DFT results

Task: estimate the LDA result for WHfS3Te (space group P3m1) (under 0.5 GPa).
Answer: electronic density of states near the Fermi level (within about 0.2 eV) 0.433 states/eV per atom

Task: estimate the LAK result for RhPtO4 (space group Cmmm).
Answer: electronic density of states near the Fermi level (within about 0.2 eV) 0.582 states/eV per atom

Task: estimate the PBEsol result for ordered AuCl0.5Br0.5 (space group P4/mmm) (remark: doubtful).
Answer: electronic density of states near the Fermi level (within about 0.2 eV) 0.217 states/eV per atom

Task: estimate the LDA result for CoMnAs2 (space group Pmn21) (at 12 GPa).
Answer: electronic density of states near the Fermi level (within about 0.2 eV) 0.792 states/eV per atom, DOS spin polarization near E_F -55.22 % and highest spin magnetic moment among all atomic sites 0.954 μ_B